trigonal Se (#154) (+1.6% uniaxial strain along [11-20]) was studied in PET-MAD-S 1.6+D3(BJ) (machine-learned potential) (remark: doubtful: it relaxed to a cell whose proportions differ from the given one's by over 8%), where its E_strained − E_unstrained equals 0.160 meV atom⁻¹ and its uniaxial stress (+ tensile, − compressive) equals 0.115 GPa. Within DFT-LDA, Sb4S3Te3 (C2/m) (+2% biaxial strain in the (001) plane) is found to have an E_strained − E_unstrained of 4.556 meV atom⁻¹ and an average in-plane stress (tensile positive) of 1.238 GPa. MnO (R-3m) (-1% biaxial strain in the (0001) plane) was studied in GGA-PBE, where its E_strained − E_unstrained equals 1.829 meV atom⁻¹ and its average in-plane stress (tensile positive) equals -2.630 GPa. Na2Sb4O11 (#167) (-1% biaxial strain in the (10-10) plane) was studied in GGA-PBEsol, where its E_strained − E_unstrained equals 1.867 meV atom⁻¹ and its average in-plane stress (tensile positive) equals -2.441 GPa. Within MACE-MPA-0 (machine-learned potential), TaTiPb2O6 (#123) (+0.8% uniaxial strain along [110]) is found to have an E_strained − E_unstrained of 0.492 meV atom⁻¹ and a uniaxial stress (+ tensile, − compressive) of 1.484 GPa. AlInCu2O4 (#44) (-1% biaxial strain in the (100) plane) was studied in SevenNet-l3i5+D3(BJ) (machine-learned potential), where its E_strained − E_unstrained equals 2.805 meV atom⁻¹ and its average in-plane stress (tensile positive) equals -3.826 GPa. LiBGeO4 (#82) (+3% shear strain between [110] and [001]) was studied in GGA-PBE, where its E_strained − E_unstrained equals 2.154 meV atom⁻¹ and its τ equals 2.220 GPa. Al5GaP2Sb4 (#8) (+4.5% uniaxial strain along [010]) was studied in GGA-PBEsol, where its E_strained − E_unstrained equals 13.50 meV atom⁻¹ and its uniaxial stress (+ tensile, − compressive) equals 3.632 GPa.